Formula; Symmetry; Method; Remark; Result
BaZnBiH; P3m1; DFT (PBEsol); -; "directional harmonic mean hole mass ⟨1/m_h*⟩⁻¹ 0.074 m0; shear modulus (VRH average) 29.44 GPa; aggregate Young's modulus Y (VRH) 71.50 GPa; C11 99.82 GPa; C12 25.59 GPa"
GaAl₂NP₂; Cm; r2SCAN meta-GGA; -; directional harmonic mean hole mass ⟨1/m_h*⟩⁻¹ 0.466 m0
Y3BiO4Se2; Amm2; mBEEF; -; "directional harmonic mean hole mass ⟨1/m_h*⟩⁻¹ 0.688 m0; mixing energy relative to Bi₂O₂Se and Y₂O₂Se in the I4/mmm structure 4.765 meV per atom"
BaSrCa₂Sb₂O; I4mm; DFT (PBEsol); -; "directional harmonic mean hole mass ⟨1/m_h*⟩⁻¹ 0.188 m0; shear modulus (VRH average) 29.38 GPa; aggregate Young's modulus Y (VRH) 72.32 GPa; C11 90.44 GPa; C12 32.78 GPa"
Ga₂SSe₂; Imm2; DFT-LDA; doubtful; directional harmonic mean hole mass ⟨1/m_h*⟩⁻¹ 0.946 m0
Al2Ga2N3P; Cm; HISS; -; "directional harmonic mean hole mass ⟨1/m_h*⟩⁻¹ 0.353 m0; mixing energy relative to Ga₄N₃P and Al₄N₃P in the Cm structure -30.02 meV per atom"
Al₃BP₃Sb; Amm2; DFT (PBEsol); -; "directional harmonic mean hole mass ⟨1/m_h*⟩⁻¹ 0.294 m0; shear modulus (VRH average) 50.25 GPa; aggregate Young's modulus Y (VRH) 126.4 GPa; ν_H 0.258; calculated Vickers hardness (empirical relation) 7.588 GPa"
RbSrBiBr₆; P312; DFT (PBEsol); doubtful; directional harmonic mean hole mass ⟨1/m_h*⟩⁻¹ 8.322 m0
NbVO₅; Pmn2₁; DFT (PBEsol); -; directional harmonic mean hole mass ⟨1/m_h*⟩⁻¹ 2.166 m0
PbLaAgSeTe₂; Cmcm; r2SCAN meta-GGA; -; directional harmonic mean hole mass ⟨1/m_h*⟩⁻¹ 0.597 m0
Cs₂PdSe₂; Immm; r2SCAN meta-GGA; -; directional harmonic mean hole mass ⟨1/m_h*⟩⁻¹ 1.206 m0
HgBi2F8; C2/m; r2SCAN meta-GGA; -; directional harmonic mean hole mass ⟨1/m_h*⟩⁻¹ 1.616 m0
MgCd4S5; I-4; r2SCAN meta-GGA; -; directional harmonic mean hole mass ⟨1/m_h*⟩⁻¹ 0.445 m0
Hf₂TiS₄Se₂; Cm; N12; -; directional harmonic mean hole mass ⟨1/m_h*⟩⁻¹ 0.298 m0
Au₃NbSe₄; P4̄3m; DFT (PBEsol); -; "directional harmonic mean hole mass ⟨1/m_h*⟩⁻¹ 0.400 m0; shear modulus (VRH average) 18.67 GPa; aggregate Young's modulus Y (VRH) 47.80 GPa; C11 72.61 GPa; C12 17.98 GPa"
MgZn₂SeTe₂; P3m1; DFT-LDA; -; "directional harmonic mean hole mass ⟨1/m_h*⟩⁻¹ 0.242 m0; shear modulus (VRH average) 20.80 GPa; aggregate Young's modulus Y (VRH) 55.13 GPa; C11 84.11 GPa; C12 36.48 GPa"